Simulation summary

TiWO5 [I4mm]
functional: DFT-LDA
enthalpy of formation: -2.69 eV atom⁻¹

Nb7CrN8 [P-3m1]
functional: SevenNet-l3i5 (machine-learned potential)
enthalpy of formation: -0.80 eV atom⁻¹